Calculated properties

* [Ti(H2O)6]³⁺(aq) + C6H4O2²⁻(aq) ⇌ [Ti(C6H4O2)(H2O)4]⁺(aq) + 2 H2O, ligand, in any protonation state: catecholate: r²SCAN-D4/SMD//B3LYP-D4 with no outer waters (remark: the same calculation in ωB97M-V/SMD missed its lab check; the method's mean absolute error on like measurements is 10.1 log units) log10 K_assoc at T = 25 °C 43.1
* the aqueous equilibrium [Ba(H2O)9]²⁺ + C3H2O4²⁻ ⇌ [Ba(C3H2O4)(H2O)6] + 3 H2O, ligand, in any protonation state: malonate: r²SCAN-D4/SMD//B3LYP-D4 with 12 explicit outer waters (remark: the same calculation in ωB97M-V/SMD missed its lab check; the method's mean absolute error on like measurements is 2.9 log units) log10 K_assoc at T = 25 °C 1.2